Calculated properties

formula	case	method	remark	vacuum level difference between the polar faces (positive minus negative) [eV]
freestanding HfO2 membrane with (011) faces and 8 cation layers, derived from the polar oIII polymorph (Pca2_1)	polar axis c, with 2 × (F⁻ added on the positive face and O replaced by F on the negative face) per 37 Å² cell	r²SCAN+rVV10	not checked against measurements; it may have no barrier to the lower form; only metastable	0.35
freestanding Hf0.5Zr0.5O2 membrane with (101) faces and 8 cation layers, derived from the polar oIII polymorph (Pca2_1)	polar axis c, Hf and Zr in alternate planes, at +3% biaxial strain, bare	LDA on r²SCAN+rVV10 geometries	not checked against measurements; it may have no barrier to the lower form; only metastable	-0.97
a free-standing (101) film of 8 cation layers cut from polar orthorhombic (Pca21) ZrO2	polar axis c, 1×2 cell, with 3 × (OH⁻ added on the positive face and H⁺ added on the negative face) per 74 Å² cell	r²SCAN on r²SCAN+rVV10 geometries	not checked against measurements; sensitive to the arrangement of H	0.92